DFT results

amorphous InGaZnO4 of low density (5.53 g/cm³), O atom (bonded to 1 Ga and 2 Zn; 2.67 Å from the defect) at interstitial H (charge -1; as a hydroxyl; nearest metals Ga at 2.2 Å, Zn at 2.4 Å, In at 2.7 Å, Ga at 2.8 Å and Zn at 2.9 Å) / LAK on r²SCAN geometries (remark: such values missed their lab check; a learned potential made the glass; metals trap two of the electrons, and in HSE06 such forms are almost never as stable as charge +1; includes a lasting rearrangement of the glass) / ¹⁷O quadrupolar coupling constant C_Q: 4.17 MHz
4H-silicon carbide, interstitial molybdenum atom, net spin 3 μB at charge +3 and 2 μB at charge +2 / DD-r²SCAN (remark: the spin is unsure; such values missed their lab check) / lattice relaxation energy in charge state +3, starting from the relaxed structure of charge state +2: 0.34 eV / S (q = +3, from the q = +2 geometry): 5.9 / effective harmonic phonon energy of the q = +3 potential energy curve in the +3/+2 configuration coordinate diagram: 48 meV / lattice relaxation energy in charge state +2, starting from the relaxed structure of charge state +3: 0.35 eV / S (q = +2, from the q = +3 geometry): 6.0 / effective harmonic phonon energy of the q = +2 potential energy curve in the +3/+2 configuration coordinate diagram: 50 meV
thermal NiSi2 ALD on Si-terminated NiSi2(111) with the β-diketonate precursor Ni(acac)2 followed in turn by the co-reactants SiH4 and H2, doses: 10 Pa for 2 s then 100 Pa for 10 s then 100 Pa for 10 s, with 5 s purges, acac: acetylacetonate / a mean-field microkinetic model on r²SCAN+rVV10//rev-vdW-DF2 (worse than guessing on published processes) (remark: this model missed its lab check; the model has no sink for the precursor's carbon, so any that stays limits growth; saturation is unsure, as dense layers rebuild the surface; no growth of NiSi2, with solid SiO2 favoured; that may be false, as this functional puts deposition too far uphill) / net Ni atom uptake per ALD cycle at 100 °C: 0.00 atoms/nm² / net Si atom uptake per ALD cycle at 100 °C: 0.00 atoms/nm² / net Ni atom uptake per ALD cycle at 300 °C: 0.00 atoms/nm² / net Si atom uptake per ALD cycle at 300 °C: 0.0060 atoms/nm² / net Ni atom uptake per ALD cycle at 400 °C: 0.018 atoms/nm² / net Si atom uptake per ALD cycle at 400 °C: 0.036 atoms/nm²
second intermediate in the aqueous cleavage of the Si-As bond of SiH2(OH)-AsH2 (a cluster model of arsenic-doped silicon) by F⁻, 3 further explicit waters, etchant at 1 mol/L, associative path; at this point: with the bond broken and a new group on the center / B3LYP-D4/C-PCM / distance between the central Si and the leaving As: 4.287 Å / new Si–F bond length: 1.638 Å / angle of the new bond relative to the bond to the leaving group: 84 degrees
ZrNiGa (P-62m), r2SCAN structure / LAK + Boltzmann transport with a constant relaxation time (remark: the same calculation in r2SCAN missed its lab check on Hall coefficients for a constant mean free path; so anisotropic that a polycrystal's value can lie far from the mean; numerically unsure, as it hardly conducts in one direction) / weak-field ordinary Hall coefficient at 295 K with the magnetic field along the a axis: -0.713 ×10⁻¹⁰ m³/C / low-field ordinary RH (295 K, H ∥ c): 19.0 ×10⁻¹⁰ m³/C / low-field ordinary Hall constant at 295 K, averaged over field directions (positive if hole-like): 5.87 ×10⁻¹⁰ m³/C
the reaction CoH(PF2)* → Co(PF2)* + H* on Al/Co-terminated CoAl(110) / optB88-vdW//rev-vdW-DF2 (remark: this method puts whole depositions too far uphill) / reaction energy relative to isolated adsorbed species, without coadsorbate interactions: -0.04 eV
intermetallic AuCd3 (P63cm), r2SCAN structure / r²SCAN + Boltzmann transport with a constant mean free path (remark: not checked against measurements) / orbital contribution to the transverse MR ratio (3-axis avg., B·λ = 100 T·nm): 9.8 % / orbital contribution to the transverse MR ratio (3-axis avg., B·λ = 1000 T·nm): 120 % / orbital magnetoresistance with field parallel to current (average of three axes, B times mean free path = 100 T nm): 5.2 % / orbital magnetoresistance with field parallel to current (average of three axes, B times mean free path = 1000 T nm): 45 %
pristine Ru(0001), surface Ru atom (bonded to H and 9 Ru, and to C of the adsorbate; 0.1 Å above the adsorbate-free surface's top heavy atom) beside reacted HCOOH (split into CHO2 (on Ru) and H (on Ru)), coverage 0.99 per nm² / r²SCAN on r²SCAN+rVV10 geometries (remark: other products may be lower) / Bader effective charge of ruthenium in the ground state: 0.14 e / Bader charge on core-ionised Ru, counting the hole's positive charge: -0.17 e
reaction Rh(CO)* → Rh* + CO* on Rh(111) precovered with 9.9 AlCl per nm², 1.01 nm² cell / rev-vdW-DF2 (remark: this method missed its lab check on clean surfaces' barriers) / ΔETS relative to the clean surface (gas-phase reference for both): 1.09 eV
ordered In0.125Al0.875N (Cm), cobalt-on-aluminum substitution, an ordered alloy, on the 4b site with 4 N neighbours at a mean 1.89 Å / HSE (remark: less sure for a partly filled d or f shell; the host's gap may be too narrow; this method missed its lab check) / (+1/0) CTL above the VBM: 0.43 eV / donor ionization energy (+1/0): 4.12 eV / acceptor ionization energy (0/−1): 2.06 eV / (0/−1) CTL below the CBM: 2.49 eV
the product complex of the gas-phase ligand exchange Pt(acac)2 + AlCl3 → Pt(acac)Cl + Al(acac)Cl2, singlet; acac: acetylacetonate / ωB97X-D3(BJ) / S_rel (298 K, 1 bar, separated reactants as zero): -157.2 J/(mol K) / bond length d_Pt–Cl of the additional bond between the two reacting species: 2.30 Å / MBO(Pt–Cl) for the additional bond between reactants 1 and 2: 0.61 / net charge of the first reactant fragment from Hirshfeld population analysis: 0.12 e
(-111) face of bare monoclinic HfO2, ordered monolayer of the carboxylic acid C12H22O2 (R-COOH → RCOO* + H*, R = undec-10-enyl, H* on a surface anion), 2.29 molecules per nm², 1 per cell / BEEF-vdW on rev-vdW-DF2 geometries (remark: not checked against measurements) / SAM formation energy per molecule vs the unfunctionalized surface and gas-phase precursor (negative if exothermic): -2.73 eV
CH2CCHCCH* → CH2CCHC* + CH* step on the Ni/Si-terminated NiSi(010) slab (bulk axes ordered b < a < c) / harmonic transition-state theory on RPBE//rev-vdW-DF2 / 200 °C forward rate constant, log10(k/s⁻¹): -3.3 / 300 °C forward rate constant, log10(k/s⁻¹): -0.3 / 400 °C forward rate constant, log10(k/s⁻¹): 1.8 / log10 of the reverse rate coefficient in s⁻¹ per surface site at 300 °C, for unit coverages of the reacting species: 0.5 / log10 of the reactive sticking coefficient at 300 °C: 0.0
RuH2(PF3)* → RuH2* + PF3* step on ruthenium/silicon-terminated CsCl-type RuSi(110) / r²SCAN+rVV10//rev-vdW-DF2 (remark: the same calculation in rev-vdW-DF2 missed its lab check; no saddle was found on the path) / energy barrier of the proposed pathway from the adsorbed reactant: 0.63 eV
gas-phase reaction Al(C2H5)2(MeCp) → Al(MeCp) + CH3CH2CH2CH3 / rev-vdW-DF2//PBE0-D3(BJ) (remark: not checked against measurements) / heat of reaction, ΔH, at 298 K: 6.2 kJ/mol
cyclo[CH(SiCl3)CHCHCHCH] adsorbed on Si-terminated ZrSi2(021) (axes c < a < b) / rev-vdW-DF2 (remark: this method missed its lab check) / adsorption energy (negative values indicate binding): -1.49 eV / formation energy w.r.t. HCl(g) + SiH4(g) + CH4(g) + H2(g): 1.95 eV
the gas-phase dissociative electron attachment e⁻ + Mo(vinyl)F5 → Mo(vinyl)F4 + F⁻ / ωB97M-V//ωB97X-D3(BJ) (remark: not checked against measurements) / thermochemical threshold at 0 K: -0.35 eV
gaseous OsO2, name: osmium dioxide / B2GP-PLYP-D3(BJ)//ωB97X-D3(BJ) (remark: not checked against measurements; not a one-electron transition, so may not be a spectrum's first strong band) / anion VDE: 2.90 eV
rock salt AlN with Mg on 16.7% of the cation sites and Zr on 16.7% of the cation sites, stress-free, one quasi-random Al32Mg8Zr8N48 cell / r²SCAN (remark: the same calculation in r2SCAN+rVV10 missed its lab check) / energy referenced to the wurtzite polymorph: 182.6 meV per formula unit
uncharged aqueous species [Ge(C6H6O7)(OH)2(H2O)2], octahedral, singlet, ligand bound by 1 alcohol O and 1 carboxyl O, protonated at carboxyl O ×2; ligand, in any protonation state: citrate / ωB97M-V/SMD//B3LYP-D4 with 12 explicit outer waters / total IAO charge on the outer water molecules: 0.22 e
gaseous Ni(EtCp)(OH), name: (ethylcyclopentadienyl)(hydroxo)nickel / ωB97M-V//ωB97X-D3(BJ) (remark: not checked against measurements; spin-contaminated) / vertical IP: 8.05 eV / adiabatic ionization energy: 7.80 eV
reaction Ti(CH3)I3* + H* → TiI3* + CH4* on Al-terminated Al3Ti(110) / harmonic transition-state theory on rev-vdW-DF2 (remark: this method missed its lab check on barriers; a lower path, on which other bonds change too, may exist) / log10 of the forward rate constant in site⁻¹ s⁻¹ at 200 °C and unit coverages: 1.7 / log10 of the forward rate constant in site⁻¹ s⁻¹ at 300 °C and unit coverages: 3.8 / log10 of the forward rate constant in site⁻¹ s⁻¹ at 400 °C and unit coverages: 5.4 / log10 of the reverse rate coefficient in s⁻¹ per surface site at 300 °C, for unit coverages of the reacting species: -2.5
an extra Ru atom in borosilicate glass with four B to 15 Si, charge -1, mean over cells' lowest sites / r²SCAN (remark: the glass is a bond-switching model) / Bader partial charge of ruthenium: 0.01 e / net spin magnetization: 1 Bohr magnetons
Na (sodium) (Im-3m), r2SCAN structure / r²SCAN / ρ₀λ product (constant mean free path approximation): 14.3 ×10⁻¹⁶ Ω m²